Calculated properties

- reaction HCl* + O* → OH* + Cl* on Co/Si-terminated CoSi(100): optB88-vdW//rev-vdW-DF2 (remark: the same calculation in rev-vdW-DF2 missed its lab check; no saddle, as the path falls straight to the products) barrier along the proposed path, relative to the separately adsorbed reactants 0.14 eV